We ran r2SCAN-D4//ωB97X-D3(BJ) on the gas-phase ion-pair dissociation e⁻ + TiHF3 → TiF3⁺ + H⁻ + e⁻ (remark: not checked against measurements) and found that its reaction threshold energy from thermochemistry at 0 K is 10.89 eV.
We ran r2SCAN-D4//ωB97X-D3(BJ) on the gas-phase dissociative electron attachment e⁻ + CuCl(NH3) → CuCl⁻ + NH3 (remark: not checked against measurements) and found that its reaction threshold energy from thermochemistry at 0 K is 0.40 eV.
When the gas-phase dissociative electron attachment e⁻ + B(tBu)Cl2 → BCl2⁻ + tBu is calculated with B2GP-PLYP-D3(BJ)//ωB97X-D3(BJ) (remark: not checked against measurements), the reaction threshold energy from thermochemistry at 0 K is 2.84 eV.
We ran ωB97M-V//ωB97X-D3(BJ) on the gas-phase dissociative ionization e⁻ + TiCp(OH)3 → Ti(OH)3⁺ + Cp + 2 e⁻ (remark: not checked against measurements) and found that its reaction threshold energy from thermochemistry at 0 K is 10.24 eV.
When the gas-phase dissociative ionization e⁻ + VMe2 → VMe + CH3⁺ + 2 e⁻ is calculated with PBE0-D3(BJ)//ωB97X-D3(BJ) (remark: not checked against measurements), the reaction threshold energy from thermochemistry at 0 K is 12.34 eV.
When the gas-phase ion-pair formation e⁻ + Rh(Me-amd)(C2H4)2 → Rh(Me-amd)(C2H4)⁻ + C2H4⁺ + e⁻ (Me-amd: N,N'-dimethylacetamidinato) is calculated with B2GP-PLYP-D3(BJ)//ωB97X-D3(BJ) (remark: not checked against measurements), the reaction threshold energy from thermochemistry at 0 K is 11.35 eV.
When the gas-phase dissociative electron attachment e⁻ + ScH(OMe)2 → Sc(OMe)2 + H⁻ is calculated with B2GP-PLYP-D3(BJ)//ωB97X-D3(BJ) (remark: not checked against measurements), the reaction threshold energy from thermochemistry at 0 K is 2.48 eV.
We ran PBE0-D3(BJ)//ωB97X-D3(BJ) on the gas-phase dissociative ionization e⁻ + Zr(iPr)(OMe)3 → Zr(OMe)3⁺ + iPr + 2 e⁻ (remark: not checked against measurements) and found that its reaction threshold energy from thermochemistry at 0 K is 8.41 eV.
When the gas-phase dissociative electron attachment e⁻ + TeH(tBu) → Te(tBu)⁻ + H is calculated with B2GP-PLYP-D3(BJ)//ωB97X-D3(BJ) (remark: not checked against measurements), the reaction threshold energy from thermochemistry at 0 K is 0.89 eV.
We ran ωB97M-V//ωB97X-D3(BJ) on the gas-phase dissociative ionization e⁻ + AlH(OMe)2 → AlH(OMe) + OCH3⁺ (rearranged) + 2 e⁻ (remark: not checked against measurements) and found that its reaction threshold energy from thermochemistry at 0 K is 12.12 eV.
When the gas-phase dissociative ionization e⁻ + YF → Y + F⁺ + 2 e⁻ is calculated with r2SCAN-D4//ωB97X-D3(BJ) (remark: not checked against measurements; an atom's spin-orbit lowering may be too small), the reaction threshold energy from thermochemistry at 0 K is 24.15 eV.
We ran r2SCAN-D4//ωB97X-D3(BJ) on the gas-phase DI channel e⁻ + C2F5COF → 2e⁻ + CF3CFCFO⁺ + F (parent molecule: pentafluoropropionyl fluoride) and found that its reaction threshold energy from thermochemistry at 0 K is 14.62 eV.
We ran B2GP-PLYP-D3(BJ)//ωB97X-D3(BJ) on the gas-phase dissociative electron attachment e⁻ + Si(OMe)(OEt) → Si(OMe) + OEt⁻ (remark: not checked against measurements) and found that its reaction threshold energy from thermochemistry at 0 K is 3.14 eV.
When the OsF⁻ + O dissociation channel of electron attachment to an isolated OsOF molecule is calculated with r2SCAN-D4//ωB97X-D3(BJ) (remark: not checked against measurements), the reaction threshold energy from thermochemistry at 0 K is 4.34 eV.
We ran r2SCAN-D4//ωB97X-D3(BJ) on the gas-phase DI channel e⁻ + BCl(NH2) → 2e⁻ + B(NH2)⁺ + Cl (remark: not checked against measurements) and found that its reaction threshold energy from thermochemistry at 0 K is 12.78 eV.
When the electron-induced loss of a singly charged sulfur cation from gas-phase MoS2 leaving neutral MoS and 2 free electrons is calculated with ωB97M-V//ωB97X-D3(BJ) (remark: not checked against measurements), the reaction threshold energy from thermochemistry at 0 K is 14.87 eV.